DFT results

According to CCSD(T)//ωB97X-D3(BJ), the gas-phase dissociative electron attachment e⁻ + AlMe(OSiH3) → Al(OSiH3) + CH3⁻ (remark: not checked against measurements) has a thermochemical threshold at 0 K of 1.28 eV.

According to ωB97M-V//ωB97X-D3(BJ), the reaction CF3OCF3(g) + e⁻ → CF3OCF2⁺(g) + F⁻(g) + e⁻ (parent molecule: bis(trifluoromethyl) ether) (remark: not checked against measurements) has a thermochemical threshold at 0 K of 10.12 eV.